First-principles data

| compound | space group | method | result |
|---|---|---|---|
| PbGe3Sn8S8Te2Se2 | Cm, #8 | DFT (r2SCAN) | average bond length from Pb to its 6 closest atoms 3.042 Å; average bond length from Ge to its 6 closest atoms 2.905 Å |
| SnPb2CdTe4 | P2/m, #10 | DFT (PBEsol) | average bond length from Pb to its 6 closest atoms 3.205 Å; average bond length from Sn to its 6 closest atoms 3.105 Å |
| Sr2PbS3 | C2/c | DFT (r2SCAN) | average bond length from Pb to its 6 closest atoms 3.020 Å |
| SnPbSeTe | C2, #5 | DFT (r2SCAN) | average bond length from Pb to its 6 closest atoms 3.193 Å; average bond length from Sn to its 6 closest atoms 3.168 Å |